DFT results

Compound & Space group & System & Method & Remark & Surface energy [J/m2] \\
\hline
GaCrO3 & R3c & (01-12) facet & r2SCAN & may be polar & 1.62 \\
CuCd2InS4 & I-4 & (102) facet & r²SCAN+rVV10 & - & 0.64 \\
Rh3InBi2 & P-6c2 & (20-21) surface & r²SCAN+rVV10 & perhaps lowered by a distortion & 1.30 \\
Cs2ZrBi2 & Ibam & (110) surface & r2SCAN & - & 0.15 \\
caesium telluride & Pnma & (102) facet & r²SCAN+rVV10 & - & 0.28 \\
Hf2TiPt3Zn3 & P63/mmc & (0001) surface & r2SCAN & - & 1.43 \\
Bi4WO8Te & Pnc2 & (311) facet & r2SCAN & - & 0.54 \\
Sc6SiN4 & I4/mmm & (110) facet & PBEsol & - & 1.17 \\
RaAu & Pm-3m & (221) facet & r2SCAN & - & 0.44 \\
CuAu-ordered Ga0.5Al0.5As & P-4m2 & (001) facet & r2SCAN & - & 0.95 \\
1T'''-MoS2 & P31m & (10-13) surface & r²SCAN+rVV10 & - & 0.42 \\
BePt4S5 & P42/m & (132) facet & r2SCAN & may be polar & 0.99 \\
Ba4ZnGa12Sn4P6 & I-43m & (321) facet & r2SCAN & may be polar & 0.76 \\
Ta10Ga5GeC2 & P1 & (2-10) facet & r2SCAN & - & 1.88 \\
HfVMo & Imma & (211) facet & r2SCAN & - & 2.61 \\
Fe2Ni & P-3m1 & (21-30) facet & r2SCAN & - & 2.39 \\
Na2AlNbO5 & Ima2 & (110) facet & r2SCAN & may be polar & 1.91 \\
MgZnCl4 & I41cd & (100) surface & r2SCAN & - & 0.21 \\
Tl2In2Ga2Te9 & P-4 & (100) facet & r2SCAN & - & 0.17 \\
Ca6SiBi2 & P21/c & (100) facet & r2SCAN & - & 0.62 \\
Ag3In8Ga & C2 & (13-1) facet & PBEsol & - & 0.64 \\
Tl2Sb2O(AsO4)2 & P21/c & (010) facet & r2SCAN & - & 0.18 \\
Rb4FeCrO8 & P21/m & (001) facet & r2SCAN & - & 0.25 \\
potassium auride & Fm-3m & (100) facet & r²SCAN+rVV10 & - & 0.22 \\